Calculated properties

Cd4LaZn (#51) by PET-OMAD-S (machine-learned potential) => energy of formation -0.20 eV per atom
Fe2Sn13 (1 0 0) surface (#2), 13.6 Å thick film by N12 => work function 3.83 eV
InAlN2 (Pna21), (100) surface, 8.6 Å film by DFT-LDA (remark: doubtful: it includes the strain energy of another functional's geometry) => surface energy 1.98 J/m²
YScAsTe (#8) by r²SCAN => density of states within about 0.4 eV of the Fermi level 0.431 states/eV per atom, energy of mixing from Sc2AsTe and Y2AsTe in the R-3m structure 16.01 meV/atom
brownmillerite Sr2In2O5, potassium substitutional on strontium (K(Sr)), 12.5% K doping by r²SCAN (remark: doubtful: the moment doesn't fit the electron count, so bands are partly filled on this k-mesh) => calculated widest gap near the Fermi level 1.626 eV, calculated gap between filled and empty levels 0.000 eV
CaO2 (0 0 1) surface (#71), 11.4 Å thick film by optB88-vdW => surface energy 0.98 J/m²
Hf3Te (#1), neutral hafnium vacancy (V(Hf)) (next to 10 Hf and 3 Te), 32-site supercell by r²SCAN => mean outward shift of the defect site's first shell of neighbours -0.011 Å, largest shift of a host atom 0.792 Å
AuAg (0 0 1) surface (#51), 20.0 Å thick film by OFR2 (remark: doubtful: it includes the strain energy of another functional's geometry) => surface energy 0.97 J/m²
CsH (P-6m2), neutral H vacancy, 36-atom cell by r²SCAN => mean outward shift of the defect site's first shell of neighbours 0.104 Å, largest shift of a host atom 0.106 Å
In2AlGa2As4Bi (#20) by PET-OMat-S (machine-learned potential) => volume 27.9 Å³ per atom
SrCa2Al (#99) by HSE => calculated band gap 0.00 eV
Co2Hf3Ge4 (#12), silicon substitutional on germanium (Si(Ge)) (3-fold site), 1 of 16 replaced by HSE12 => spin polarisation near the Fermi level 6.15 %, largest spin moment on one atom 1.726 μB
ordered In0.75Al0.25P0.25Sb0.75 (#160), bismuth substitutional on antimony (Bi(Sb)) (next to 1 Al and 3 In), 16.7% Bi doping by GGA-PBEsol => density of states within about 0.4 eV of the Fermi level 0.064 states/eV per atom
La3Pd (#63), neutral lanthanum vacancy (V(La)) (15-fold site), Pd-rich case, periodic cell with 24 atoms by HSE (remark: doubtful: it includes the strain energy of another functional's geometry) => defect formation energy 1.40 eV
KMnF3, (100)-oriented slab, thickness ≈ 9 Å, H substituted for the outermost F by HSE12 => electron affinity 1.32 eV
Hf2FeCu (#225), neutral copper antisite on the hafnium site (Cu(Hf)), 32-site supercell by TASK => density of states within about 0.4 eV of the Fermi level 0.746 states/eV per atom, spin polarisation near the Fermi level -30.54 %, net spin moment of the cell 4.482 μB, largest spin moment on one atom 2.284 μB
GaAl5P6 (#115), neutral phosphorus vacancy (V(P)) (site 2 of 3), 48-site supercell by TASK => calculated gap between filled and empty levels 0.000 eV
Mo3Ge2Si4 (0 0 1) surface (#139), 11.9 Å thick film by HSE (remark: doubtful: it includes the strain energy of another functional's geometry) => surface energy 2.68 J/m²
Ga3AlN3P (R3m), As substituting for N, 1 in 12 by PBEsol+D3(BJ) (remark: doubtful: it includes the strain energy of another functional's geometry) => substitution energy 1.73 eV
Ba2LaRuO6 (#148), germanium substitutional on ruthenium (Ge(Ru)), 1 of 4 replaced by r²SCAN (remark: not the ground state) => lattice constant a 6.058 Å, lattice constant c 14.68 Å, mean distance from the doped site to its 6 nearest neighbours 1.933 Å, change in volume per atom -0.914 %
MnPt2Zn8 (0 0 1) surface (#71), 10.5 Å thick film by PBEsol+DMFT (remark: not the ground state) => calculated band gap 0.00 eV
La2GaAl4Si (#38) by r²SCAN (remark: doubtful) => density of states within about 0.4 eV of the Fermi level 0.303 states/eV per atom, energy of mixing from La2GaAl5 and La2GaSi5 in the Amm2 structure -25.02 meV/atom
Pt2Si3 (10-10) surface (#194), 10.1 Å thick film by DFT-LDA (remark: doubtful: it includes the strain energy of another functional's geometry) => surface energy 2.11 J/m²
Pd2Se3 (#63) by GW (G0W0 from r2SCAN) => calculated band gap 0.68 eV